Calculated properties

## AlNi₄PdP in P4/mmm, no. 123
HSE06 results
remark: doubtful: it includes the strain energy of another functional's geometry
ΔE_f: -0.64 eV per atom

## Pb₅S₄Se in I4/mmm, no. 139
PBEsol results
ΔE_f: -0.55 eV per atom

## AlPd₂LaMg in I-4m2, no. 119
HSE06 results
ΔE_f: -0.85 eV per atom

## CuNa₂RbSe₂ in I4mm, no. 107
LDA results
remark: doubtful: it includes the strain energy of another functional's geometry
ΔE_f: -0.80 eV per atom